We ran r2SCAN on Ga5N2As2Sb (R3m) ((0001)-plane biaxial strain: +2%) and found that its energy difference ΔE with respect to the unstrained lattice is 7.789 meV/atom and its average in-plane stress (tensile positive) is 3.179 GPa.

When ordered K1.5Na0.5Mo0.5W0.5O4 (P3m1) (uniaxial ε_[11-20] = +1%, ε⊥ = 0) is calculated with r²SCAN+D3(BJ)-ATM, the energy difference ΔE with respect to the unstrained lattice is 0.279 meV/atom and the uniaxial stress (tension positive) is 0.533 GPa.

When GaAl2N3 (P6_3mc) ((0001)-plane biaxial strain: +0.5%) is calculated with SCAN+rVV10, the energy difference ΔE with respect to the unstrained lattice is 0.756 meV/atom and the average in-plane stress (tensile positive) is 2.384 GPa.

When TiFeCoSi (F-43m) ((001)-plane biaxial strain: -0.75%) is calculated with MACE-MPA-0 (machine-learned potential), the energy difference ΔE with respect to the unstrained lattice is 1.640 meV/atom and the average in-plane stress (tensile positive) is -3.069 GPa.

When rhombohedral potassium niobate (uniaxially strained by +1% along [1-100]) is calculated with AM05 (remark: doubtful: the cells may differ in a second way, such as a distortion that only some of them made, so their differences needn't come from the stated change), the energy difference ΔE with respect to the unstrained lattice is 0.132 meV/atom and the uniaxial stress (tension positive) is 0.519 GPa.

When spinel germanium nitride (uniaxially strained by -2% along [001]) is calculated with rMS-RPBEl, the energy difference ΔE with respect to the unstrained lattice is 2.410 meV/atom and the uniaxial stress (tension positive) is -5.271 GPa.

We ran MACE-MPA-0 (machine-learned potential) on CsPbTlCl6 (P312) (+2% biaxial strain in the (11-20) plane) and found that its energy difference ΔE with respect to the unstrained lattice is 1.552 meV/atom and its average in-plane stress (tensile positive) is 0.295 GPa.

When rock-salt indium phosphide (Fm-3m) (uniaxially strained by -2.25% along [111]) is calculated with PET-OMat-S (machine-learned potential), the energy difference ΔE with respect to the unstrained lattice is 2.251 meV/atom and the uniaxial stress (tension positive) is -1.532 GPa.